Computed values

When monoclinic CrPTe3 (space group C2/m) (+2% biaxial strain in the (001) plane, other dimensions held) is calculated with rev-vdW-DF2, the magnetization M is 0.54 μB per atom.

When LaRuFeSi2 (space group I-4m2) is calculated with PET-OMat-S (machine-learned potential), the lowest optical-branch frequency at the BZ center (negative for an imaginary mode) is 130.1 cm⁻¹.

When orthorhombic NiZrSi3 (space group Cmmm) (at 3 GPa) is calculated with HISS+SOC, the calculated band gap is 0.00 eV.

We ran SCAN on cubic K3SF (space group Pm-3m) and found that its volume is 24.8 Å3/atom.

When rhombohedral PtSnHfSe6 (space group R3) (at 1 GPa) is calculated with MVS, the calculated band gap is 1.11 eV.

We ran PET-MAD-S 1.6 (machine-learned potential) on trigonal Cd5BeTe6 (space group P3m1) (-1.2% biaxial strain in the (11-20) plane) and found that its elastic strain energy is 1.631 meV atom⁻¹ and its mean biaxial stress (tension positive) is -0.671 GPa.

We ran Hartree-Fock on tetragonal Mg2SnPb2Se5 (space group I4mm) and found that its calculated direct gap Eg,dir is 5.487 eV.

When tetragonal Cr2GdGe2 (space group I4/mmm) is calculated with HSE06 hybrid DFT, the lowest optical-branch frequency at the BZ center (negative for an imaginary mode) is 95.93 cm⁻¹.

We ran DFT (PBEsol) on BeZnHg3Te5 (space group Pm) and found that its volume is 30.7 Å3/atom.

When rhombohedral Cu4CaAs2 (space group R-3m) is calculated with r2SCAN meta-GGA, the cell parameter a is 4.123 Å, the cell length c is 22.67 Å, the ρ is 6.627 g/cc, the average nearest-neighbor distance is 2.520 Å, the shortest center-to-vertex distance in the As coordination polyhedron is 2.437 Å and the largest As–ligand distance in the first coordination shell is 2.441 Å.

We ran DFT-LDA on Sc2SeTe2 (space group R-3m) (+2.4% biaxial strain in the (0001) plane) and found that its N(E) within ~0.2 eV of EF is 0.091 states/eV per atom, its elastic strain energy is 8.185 meV atom⁻¹ and its mean biaxial stress (tension positive) is 2.211 GPa.

We ran DFT (PBEsol) on rhombohedral CuTcF6 (space group R-3) (+1.5% biaxial strain in the (0001) plane, other dimensions held) and found that its elastic strain energy is 0.149 meV atom⁻¹ and its mean biaxial stress (tension positive) is 0.821 GPa.

We ran r2SCAN+rVV10 on IrGa4Al (space group I4/mcm) (remark: doubtful: the average over energy may be far from the value at the Fermi level itself, and can even change the other way) and found that its N(E) within ~0.4 eV of EF is 0.342 states/eV per atom.

When C30H20 (space group P-1) (at 1 GPa) is calculated with r2SCAN+D3(BJ), the volume is 9.0 Å3/atom.

When BC8 Si (+3.6% uniaxial strain along [001], other dimensions held) is calculated with PET-MAD-S 1.6 (machine-learned potential), the elastic strain energy is 12.25 meV atom⁻¹ and the uniaxial tensile stress (negative in compression) is 5.855 GPa.

When FeZrF6 (space group Fm-3m) is calculated with r2SCAN meta-GGA, the cell parameter a is 8.109 Å, the ρ is 3.252 g/cc and the average nearest-neighbor distance is 2.021 Å. Measurements on FeZrF6 (Fm-3m) find a = 8.086 Å (ordered ReO3 type, cubic, 298 K).

When tetragonal Cu5NiPt4 (space group P4/mmm) is calculated with DFT (PBEsol), the ρ is 15.01 g/cc, the average nearest-neighbor distance is 2.566 Å, the cell parameter a is 2.727 Å, the cell length c is 17.21 Å and the average Ni-site bond length (12 nearest neighbors) is 2.535 Å.

When chalcopyrite CuGaSe2 (space group I-42d) (-1.6% biaxial strain in the (110) plane) is calculated with r2SCAN meta-GGA, the strong-absorption onset (α = 10 μm⁻¹) is 1.927 eV, the power reflection coefficient at 589 nm is 34.28 %, the real refractive index (589 nm) is 3.611, the imaginary refractive index (589 nm) is 0.847, the real refractive index (193 nm) is 2.134 and the imaginary refractive index (193 nm) is 2.087. As measured, unstrained CuGaSe2 (chalcopyrite, I-42d) has a refractive index of 2.8.

When KLiTlP (space group R3m) is calculated with DFT (PBEsol), the Debye temperature (elastic) is 188.8 K.

We ran optPBE-vdW on tetragonal TlNa2PSe4 (space group I-42m) and found that its enthalpy of formation is -0.62 eV per atom.

When triclinic CF5NS2 (space group P-1) (+1% biaxial strain in the (100) plane) is calculated with HSE06+D3 (remark: doubtful), the harmonic mean of the directional hole effective masses is 6.842 m_0.

When monoclinic AlScCdS2Te2 (space group C2) is calculated with AM05, the calculated band gap is 1.66 eV.

We ran PBEsol+D3(BJ) on Hg3GeO4 (space group P1) and found that its enthalpy of formation is -0.80 eV per atom.

We ran B3PW91 on orthorhombic B4BiAsSb2 (space group Amm2) (+1.6% biaxial strain in the (001) plane) and found that its strong-absorption onset (α = 10 μm⁻¹) is 3.431 eV, its power reflection coefficient at 589 nm is 29.65 %, its real refractive index (589 nm) is 3.390, its imaginary refractive index (589 nm) is 0.042, its real refractive index (193 nm) is 2.639 and its imaginary refractive index (193 nm) is 3.472.

When monoclinic PtTiS3Se (space group Pm) is calculated with HSE06 hybrid DFT, the calculated band gap is 1.17 eV.

We ran r2SCAN+SOC on orthorhombic GaPt3Y4 (space group Pmm2) and found that its N(E) within ~0.2 eV of EF is 0.644 states/eV per atom.

When KNaPuCl6 (space group Cm) (+2% biaxial strain in the (001) plane) is calculated with HSE06 hybrid DFT, the largest single-site spin moment (m_max) is 4.246 μB.

When tetragonal Ca7Sb3O2 (space group I4/mmm) is calculated with r2SCAN meta-GGA, the volume is 24.2 Å3/atom.

We ran r2SCAN+D3(BJ) on tetragonal BiOBr (-3% biaxial strain in the (001) plane) and found that its harmonic mean of the directional hole effective masses is 1.011 m_0, its optical transition energy (median) is 6.130 eV, its elastic strain energy is 19.04 meV atom⁻¹ and its mean biaxial stress (tension positive) is -4.902 GPa.

We ran DFT (PBEsol) on Fe6IrSi (space group R-3m) and found that its polycrystalline shear modulus in the Voigt-Reuss-Hill approximation is 77.12 GPa, its Hill Young's modulus EH is 206.2 GPa, its C11 is 346.1 GPa, its C12 is 139.0 GPa, its C13 is 127.8 GPa and its C33 is 421.6 GPa.

When tetragonal Ag4Nb3 (space group I4/mmm) is calculated with r2SCAN meta-GGA, the ρ is 9.543 g/cc, the average nearest-neighbor distance is 2.799 Å, the cell parameter a is 3.401 Å, the cell length c is 21.36 Å and the average first-shell bond length around the Ag site is 2.974 Å.

We ran DD-r2SCANH on monoclinic AsSeI (space group C2/m) and found that its calculated direct gap Eg,dir is 1.657 eV.